- O diffusion along the Σ9 (111)/(-1-15)[1-10] asymmetric tilt grain boundary in fcc Cu: r2SCAN (remark: this method missed its lab check) energy of O in the substitutional position above its ground-state configuration there 0.29 eV, excess energy of O on an interstitial site over the most favorable O configuration there 0.00 eV